DFT results

HfVFeC [I4mm] was studied in r2SCAN meta-GGA, where its bulk modulus equals 172 GPa. ordered In0.25Ga0.75N [Pmn21] was studied in r2SCAN meta-GGA, where its density equals 6.41 g/cm³, its energy above competing phases equals 19 meV/atom and its cohesive energy equals 4.26 eV/atom. The (0001) surface of BaSn2 [P-3m1] was studied in r2SCAN meta-GGA, where its surface energy equals 0.67 J/m2. MnTh2N4 [I4/mmm] was studied in DFT (PBEsol), where its formation energy equals -1.39 eV/atom.